Simulation summary

single P dopant replacing a host atom 2.1 Å under the Ru(0001) surface / rev-vdW-DF2 / height of P above the clean surface's top atoms -2.08 Å / displacement of P from the lattice site 0.02 Å / distance from P to the nearest Ru 2.51 Å / Bader charge of P -0.16 e / largest displacement of a host atom 0.10 Å
single P dopant replacing a host atom 2.5 Å under the Cu(110) surface / rev-vdW-DF2 / height of P above the clean surface's top atoms -2.54 Å / displacement of P from the lattice site 0.07 Å / distance from P to the nearest Cu 2.48 Å / Bader charge of P -0.42 e / largest displacement of a host atom 0.06 Å
P in place of one Si atom 3.1 Å below the Si-terminated C54-TiSi2(111) surface, axes a < b < c / rev-vdW-DF2 (remark: the clean surface is partly reconstructed) / height of P above the clean surface's top atoms -3.15 Å / displacement of P from the lattice site 0.04 Å / distance from P to the nearest Ti 2.47 Å / distance from P to the nearest Si 2.51 Å / Bader charge of P -1.05 e / largest displacement of a host atom 0.11 Å
substitutional P on one Al site 4.0 Å below the Al-terminated Al3Ta(110) surface / rev-vdW-DF2 / height of P above the clean surface's top atoms -3.99 Å / displacement of P from the lattice site 0.03 Å / distance from P to the nearest Ta 2.51 Å / distance from P to the nearest Al 2.91 Å / Bader charge of P -1.30 e / largest displacement of a host atom 0.23 Å